DFT results

## monoclinic MgCdZn2Te4 (010) surface (Cm), 4.4 Å film
DFT-PBEsol results
calculated band gap: 2.36 eV

## tetragonal BaPd2NSb (P4mm)
DFT-PBE results
calculated band gap: 0.00 eV